Calculated properties

Within HSE06 ΔSCF on r2SCAN+rVV10 geometries, an I atom (in HfI3; bonded to Hf; one of 3 alike) of the adsorbed product of the step Si-H* + HfI4 → Si-HfI3* + HI on Si(100)-(2×1), with one H on each dimer atom (coverage 0.85 per nm²) (remark: its lab check passed, but had no case like this; the product may have lower forms) is found to have a core-level I 3d5/2 binding energy (from the vacuum level of the adsorbate-free surface, calibrated to one measured line) of 625.04 eV.
An I atom (bonded to Ti, and to Ru of the surface) of intact adsorbed TiI4 on bare RuAl(110) (coverage 1.00 per nm²) was studied in PBEsol ΔSCF on r2SCAN+rVV10 geometries (remark: its lab check passed, but had no case like this; partly dissociated, with a bond stretched by over 18%; at best metastable, as a reacted form is lower), where its core-level I 3d5/2 binding energy (from the Fermi level, calibrated to one measured line) equals 619.58 eV.
Within r2SCAN ΔSCF on r2SCAN+rVV10 geometries, an I atom (bonded to Ti, and to Ru of the surface) of intact adsorbed TiI4 on Ru(0001) with a quarter monolayer of atomic oxygen adsorbed at hcp hollows in a (2×2) arrangement (coverage = 0.99/nm2) (remark: its lab check passed, but had no case like this; partly dissociated, with a bond stretched by over 18%; at best metastable, as a reacted form is lower; a bond of the surface opens) is found to have a core-level I 3d5/2 binding energy (from the Fermi level, calibrated to one measured line) of 619.32 eV.
Within r2SCAN ΔSCF on r2SCAN+rVV10 geometries, an I atom (bonded to Al of the surface) of reacted HfI4 (split into HfI3 (on Al and O) and I (on Al)) on bare alpha-Al2O3 (0001) (coverage = 0.73/nm2) (remark: its lab check passed, but had no case like this; other products may be lower) is found to have a core-level I 3d5/2 binding energy (from the vacuum level of the adsorbate-free surface, calibrated to one measured line) of 623.64 eV.
An I atom (in a molecule with no bond to the surface; bonded to C; accepting 2 H bonds from O) of intact adsorbed EtI on amorphous SiO2 with a surface OH density of 4.1 nm⁻² (coverage = 0.69/nm2) was studied in HSE06 ΔSCF on r2SCAN+rVV10 geometries (remark: its lab check passed, but had no case like this; one small patch, and a learned potential made the glass; the surface is metastable, as it has a lower form), where its core-level I 3d5/2 binding energy (from the vacuum level of the adsorbate-free surface, calibrated to one measured line) equals 626.14 eV.
An I atom (bonded to Zr, and to 3 Cu of the surface; one of 2 alike) of intact adsorbed ZrI4 on bare (111)-oriented copper surface (coverage = 1.14/nm2) was studied in PBEsol ΔSCF on r2SCAN+rVV10 geometries (remark: its lab check passed, but had no case like this), where its core-level I 3d5/2 binding energy (from the Fermi level, calibrated to one measured line) equals 619.83 eV.